Computed values

MoWTe₄ in No. 35, sheet, layer count 2 by r2SCAN meta-GGA => hole conductivity effective mass (directional harmonic mean) 0.493 mₑ
Rb₃HCl₂, (11-20) film, parent-cubic {110} orientation, thickness of about 9 Å, with replacement of the outermost rubidium by thallium by HSEsol => E_vac − E_CBM 1.03 eV